Simulation summary

Calculations on Ca3In3IrSn2 (P-62m, no. 189) with r²SCAN yield a formation energy from the elements of -0.61 eV per atom.
Calculations on EuH2O4Sn2 (P21, no. 4) with HSE06 yield a calculated minimum vertical gap between the valence and conduction bands of 0.51 eV.
With r²SCAN, we obtain for KZn13 (Fm-3c) a calculated band gap Eg of 0.00 eV.
With HSE06, we obtain for BiNbSe (C2/m, no. 12) a calculated Eg^SOC of 0.00 eV.